DFT results

MgLaNO [Pca21] by r²SCAN → computed band-gap energy 1.83 eV
Ni4Rh3 [I4/mmm] by GGA-PBEsol → computed band-gap energy 0.00 eV
Pt2Ca2Ge [Fdd2], (100)-oriented surface, 4.9 Å thick by r2SCAN+SOC → computed band-gap energy 0.00 eV
SrAs [Immm], (100)-oriented surface, 13.7 Å thick by GGA-PBEsol → computed band-gap energy 0.00 eV
InSbSe [Pm] by r2SCAN+rVV10 → computed band-gap energy 1.08 eV
CdZn4Mg3S2Se2Te4 [P1] by vdW-DF2 → computed band-gap energy 1.37 eV
GaAu3Mg4 [P4/mmm] by r2SCAN+SOC → computed band-gap energy 0.00 eV
Sn3PbO8 [Pm] by evGW0@PBEsol → computed band-gap energy 1.34 eV
HfAu [Pmma] by HISS (remark: doubtful: it relaxed to a cell whose proportions differ from the given one's by over 8%) → computed band-gap energy 0.00 eV
InCuPt2 [I4/mmm], (100)-oriented surface, 4.0 Å thick by GGA-PBEsol → computed band-gap energy 0.00 eV
Co2Te2ClBr [Pmm2] by HSE → computed band-gap energy 0.00 eV
tetragonal YC2 [I4/mmm] by DFT-LDA → computed band-gap energy 0.00 eV [lab value: band gap = 0 eV (CaC2 type (C11a), body-centred tetragonal, a metal, no gap)]
NbTiZr2N4 [P-6m2], (11-20)-oriented surface, 4.6 Å thick by r2SCAN+rVV10 → computed band-gap energy 0.00 eV
HfZr2NbN4 [P4/mmm], (110) surface, 9.0 Å film by HSE → computed band-gap energy 0.00 eV
Y4AsP2Sb [Cmmm] by GGA-PBEsol → computed band-gap energy 0.00 eV
cesium tetrachloroaluminate [Pnma], (100)-oriented surface, 17.5 Å thick by HISS → computed band-gap energy 7.32 eV
Sn2Pb3SSe4 [I4/mmm] by r²SCAN → computed band-gap energy 0.00 eV
MgZn2SSe2 [I-4m2], (100) surface, 6.0 Å film by HSE → computed band-gap energy 3.16 eV
GaScO3 [C2/c], (001)-oriented surface, 7.9 Å thick by HISS → computed band-gap energy 5.45 eV
Cu3Ni [P-6m2], (11-20)-oriented surface, 5.0 Å thick by r²SCAN → computed band-gap energy 0.00 eV [lab value: bulk Cu0.75Ni0.25 (alloy, Fm-3m): band gap = 0 eV (metallic, no gap)]
PtPdLa2Mg4 [Amm2] by GGA-PBEsol → computed band-gap energy 0.00 eV
Heusler InAg2Y, (110)-oriented surface, 9.7 Å thick by HSE → computed band-gap energy 0.00 eV
Ga4Cu4Sr [I4/m] by HISS → computed band-gap energy 0.00 eV
Sc2SeS [P6_3/mmc] by HSE → computed band-gap energy 0.00 eV